We ran DFT-PBEsol on iron diboride (Pnma, #62) and found that its shear modulus is 249 GPa and its Young's modulus is 597 GPa.
We ran r2SCAN+rVV10 on barium squarate (I4/mcm, #140) and found that its shear modulus is 20 GPa and its Young's modulus is 53 GPa.